DFT results

tetragonal CdMgS₂ (I4̄2d) by PET-OMAD-S (machine-learned potential) => bulk modulus B 58 GPa
rhombohedral N₂Y₂Zr (R3̄m) by rVV10 => bulk modulus B 115 GPa
trigonal Pt₂S₃Se₃Zr (P3m1) by rVV10 => bulk modulus B 47 GPa
Na2HOBr (P21/m) by SevenNet-0 (machine-learned potential) => bulk modulus B 22 GPa
rhombohedral KScSeTe (R3m) by PBEsol => bulk modulus B 38 GPa
monoclinic Cl₂INa (C2/c) by PBEsol => bulk modulus B 13 GPa
tetragonal KSe₈ (I4/mmm) by MACE-MPA-0 (machine-learned potential) => bulk modulus B 18 GPa
V3Mo3Ge2 (R32) by MACE-MPA-0 (machine-learned potential) => bulk modulus B 191 GPa
orthorhombic CuLiPt₂ (Pmmm) by HSE06 => bulk modulus B 143 GPa
monoclinic Mo₃S₄Se₂ (Cm) by rVV10 => bulk modulus B 46 GPa
cubic F₆KRbZn₂ (Fm3̄m) by PBEsol => bulk modulus B 80 GPa
Ba2Zn2SiPb (P-6m2) by PBEsol => bulk modulus B 42 GPa
orthorhombic Ca₃Mn₂O₅ (Immm) by PBEsol => bulk modulus B 126 GPa
orthorhombic BaBi₂OSr₃ (Immm) by HSE12+SOC => bulk modulus B 39 GPa
tetragonal CuIr₂Zn (P4mm) by MACE-MPA-0 (machine-learned potential) => bulk modulus B 212 GPa
orthorhombic MoP₄Ta₂W (Amm2) by PET-OMat-S (machine-learned potential) => bulk modulus B 205 GPa
BaCdOS (P63mc) by PBEsol => bulk modulus B 57 GPa
orthorhombic Cd₂HgTe₄Zn (Amm2) by PBEsol => bulk modulus B 43 GPa
rhombohedral Mg₅Se₃Te₂ (R3m) by PBEsol => bulk modulus B 42 GPa
monoclinic CdMgS₂Te₂Zn₂ (P2) by PET-OMAD-S (machine-learned potential) => bulk modulus B 51 GPa
Ti2NiAl9 (P-1) by PBEsol => bulk modulus B 103 GPa
monoclinic B₃CZr₄ (P2/m) by PBEsol => bulk modulus B 184 GPa
Ni5AuAg2 (Fmm2) by MACE-MPA-0 (machine-learned potential) => bulk modulus B 138 GPa
MgAl2GeN4 (Pm) by SevenNet-0 (machine-learned potential) => bulk modulus B 175 GPa
cubic AuBaCaSb (F4̄3m) by WC => bulk modulus B 43 GPa
trigonal NaSTl (P3m1) by MACE-MPA-0 (machine-learned potential) => bulk modulus B 15 GPa
trigonal IMgRbTe (P3m1) by PET-OMAD-S (machine-learned potential) => bulk modulus B 20 GPa
tetragonal CoNi₂Pt (P4/mmm) by PBEsol => bulk modulus B 239 GPa
orthorhombic MoRu₂Ti (Cmcm) by PBEsol => bulk modulus B 262 GPa
Cu2CoCrO4 (C2/m) by PBEsol => bulk modulus B 185 GPa
orthorhombic Al₂BInSb₄ (Amm2) by PBEsol => bulk modulus B 55 GPa
tetragonal Au₃MgMo₂ (P4/mmm) by PBEsol => bulk modulus B 181 GPa